DFT results

HSE06 ΔSCF on r2SCAN+rVV10 geometries predicts that a surface Hf atom (bonded to 6 O, and to N of the adsorbate; 1.9 Å below the adsorbate-free surface's top heavy atom) beside intact adsorbed Hf(NEtMe)4 on hydroxylated monoclinic HfO2(-111), with 2.3 terminal OH, 2.3 bridging OH and 2.3 H2O per nm² (coverage 0.76 per nm²) (remark: its lab check passed, but had no case like this; at best metastable, as a reacted form is lower; a bond of the surface opens; less sure for a transition metal in a compound) has a XPS chemical shift of Hf 4f7/2 from the substrate component of 0.15 eV.